First-principles data

LDA predicts that a Bi_Mn center in Mn3Ag4Te8 [R-3m] (1 in 6) has a density of states within about 0.4 eV of the Fermi level of 0.491 states/eV per atom, a spin polarisation near the Fermi level of 39.39 %, a net spin moment of the cell of 17.98 μB and a largest spin moment on one atom of 4.168 μB.
r²SCAN gives W3SiO8 [C222] a density of states within about 0.4 eV of the Fermi level of 0.251 states/eV per atom and an energy of mixing from WO2 and SiO2 in the I41/amd structure of 68.80 meV/atom.
LDA gives Cu3Ge [Pm-3m] a density of states within about 0.4 eV of the Fermi level of 0.326 states/eV per atom.
r²SCAN+rVV10 gives Cu4Ti3Ge2 [P31m] a density of states within about 0.4 eV of the Fermi level of 0.488 states/eV per atom.
BLYP gives a neutral In-on-Hf antisite (site 2 of 2) in Hf2InTe4 [P2/m] (28-atom cell) a density of states within about 0.4 eV of the Fermi level of 0.348 states/eV per atom.
GGA-PBEsol gives a V_Pd (q = 0) center in PdRh2Sb [I4/mmm] (32-atom cell) a density of states within about 0.4 eV of the Fermi level of 0.881 states/eV per atom.
GGA-PBEsol predicts that Ag4TeSe5 [I4/m] has a density of states within about 0.4 eV of the Fermi level of 0.444 states/eV per atom.
r²SCAN+rVV10 gives a V_Pd (q = 0) center (site 5 of 5) in In3Pd12W [P4/mmm] (32-atom cell) a density of states within about 0.4 eV of the Fermi level of 0.446 states/eV per atom.
TM predicts that a V_S (q = 0) center (site 7 of 7) in Mo2Nb2S7Se [P3m1] (36-atom cell) has a density of states within about 0.4 eV of the Fermi level of 0.385 states/eV per atom.
GGA-PBEsol predicts that an Ag_Pd center (site 1 of 5) in Pd14VMg [P4/mmm] (1 in 28) has a density of states within about 0.4 eV of the Fermi level of 1.152 states/eV per atom, a spin polarisation near the Fermi level of 5.53 % and a largest spin moment on one atom of 0.550 μB.
GGA-PBEsol gives a neutral Pt-on-Ir antisite in Zr2IrPt3Si4 [P-4m2] (40-atom cell) a density of states within about 0.4 eV of the Fermi level of 0.288 states/eV per atom.
optB88-vdW gives ZrHf3N [Pm-3m] a density of states within about 0.4 eV of the Fermi level of 0.826 states/eV per atom.
HSE predicts that a neutral Al-on-Zr antisite in Zr2VAl3 [R-3m] (24-atom cell) has a density of states within about 0.4 eV of the Fermi level of 0.529 states/eV per atom.
HSE predicts that Zn2Pt7Sr3 [C2/m] has a density of states within about 0.4 eV of the Fermi level of 0.329 states/eV per atom.
r²SCAN predicts that a Hf_Zr center (15-fold site) in CoZr2Ge2 [C2/m] (25% Hf) has a density of states within about 0.4 eV of the Fermi level of 0.614 states/eV per atom.
HSE gives a Ga_Au center in SnAuCu [I4/mmm] (1 in 10) a density of states within about 0.4 eV of the Fermi level of 0.264 states/eV per atom.
HSE predicts that a Fe_Cr center in Al2GaCr [I4/mmm] (1 in 8) has a density of states within about 0.4 eV of the Fermi level of 0.231 states/eV per atom, a spin polarisation near the Fermi level of -4.66 %, a net spin moment of the cell of 0.201 μB and a largest spin moment on one atom of 3.461 μB.
TASK predicts that a Sb_Sn center (site 3 of 3) in SnSi3 [Pm] (1 in 6) has a density of states within about 0.4 eV of the Fermi level of 0.182 states/eV per atom.
GGA-PBEsol predicts that Pd substituting for Ni in La4Pt3Ni [Pmm2] (1 in 4) has a density of states within about 0.4 eV of the Fermi level of 0.732 states/eV per atom.
HSE gives Pb substituting for Sn in Sr2Ni4SnAs3 [P-4m2] (1 in 4) a density of states within about 0.4 eV of the Fermi level of 0.431 states/eV per atom.
r²SCAN+SOC gives Mo6W5V [Immm] a density of states within about 0.4 eV of the Fermi level of 0.465 states/eV per atom.
r²SCAN+rVV10 gives a Tl_P (q = 0) center in TlPt5P [P4/mmm] (28-atom cell) a density of states within about 0.4 eV of the Fermi level of 0.331 states/eV per atom.
HSE gives a V_Al (q = 0) center (next to 12 Al) in Al7Ti [Fm-3m] (32-atom cell) a density of states within about 0.4 eV of the Fermi level of 0.494 states/eV per atom.
vdW-DF-cx predicts that a neutral Pt interstitial in Pt2NiCuAl6 [P3m1] (30-atom cell) has a density of states within about 0.4 eV of the Fermi level of 0.217 states/eV per atom.
GGA-PBEsol predicts that a V_Al (q = 0) center in SnAlPt5 [P4/mmm] (28-atom cell) has a density of states within about 0.4 eV of the Fermi level of 0.698 states/eV per atom.
HSE gives Ag substituting for Hg in ThHg3 [P63/mmc] (1 in 18) a density of states within about 0.4 eV of the Fermi level of 0.454 states/eV per atom.
TM predicts that ScInAl [P-6m2] has a density of states within about 0.4 eV of the Fermi level of 0.438 states/eV per atom.
GAM gives a Ge_Ni (q = 0) center (4-fold site) in GaNi3La2Ge4 [P-4m2] (30-atom cell) a density of states within about 0.4 eV of the Fermi level of 0.389 states/eV per atom.
LDA gives SnGaMg4 [P4/mmm] a density of states within about 0.4 eV of the Fermi level of 0.332 states/eV per atom.
TM predicts that Ir4ZrCaSi4 [P4/mmm] has a density of states within about 0.4 eV of the Fermi level of 0.302 states/eV per atom.
r²SCAN predicts that a Ca_Ti center (site 2 of 2) in gamma-Ti3O5 (1 in 12) has a density of states within about 0.4 eV of the Fermi level of 0.619 states/eV per atom.
GGA-PBEsol predicts that a Hf_Ba center in CuBa2O3 [Immm] (1 in 10) has a density of states within about 0.4 eV of the Fermi level of 0.206 states/eV per atom.